Crystal & Space group & System & Functional & Strain energy [meV per atom] & Stress along the uniaxial loading direction (positive for tension) [GPa] \\
\hline
AlB3N4 & P-43m & +4.5% uniaxial strain along [111] & PBEsol+D3(BJ) & 26.30 & 26.68 \\